Simulation summary

wurtzite AlN (P63mc), Ga on Al's site next to interstitial H, charge 0, spin 1/2, about Cs symmetry, nucleus: N with 4 Al at 1.88 to 1.90 Å, 2.32 Å from the atom with the most spin
functional: r²SCAN on HSE06 geometries
remark: this charge is never the stable one
quadrupole coupling eQVzz/h of ¹⁴N: -0.04 MHz
net spin on the atom (in its Voronoi cell): 0.058 electrons

beta-Si3N4, Ge–Si complex (Ge(Si)–Si(N)), charge +2, spin 1/2, on the N site with 3 Si at a mean 1.74 Å, about Cs symmetry, nucleus: N with 3 Si at 1.72 to 1.74 Å, 3.99 Å from the atom with the most spin, mean of 2 alike
functional: r²SCAN on HSE06 geometries
quadrupole coupling eQVzz/h of ¹⁴N: -2.25 MHz
net spin on the atom (in its Voronoi cell): 0.009 electrons

BN (#216), C–vacancy complex (C(B)–V(B)), charge +1, spin 3/2, about Cs symmetry, nucleus: N with 1 C at 1.45 Å and 2 B at 1.56 Å, 2.82 Å from the atom with the most spin
functional: r²SCAN on HSE06 geometries
quadrupole coupling eQVzz/h of ¹⁴N: 2.49 MHz
net spin on the atom (in its Voronoi cell): 0.384 electrons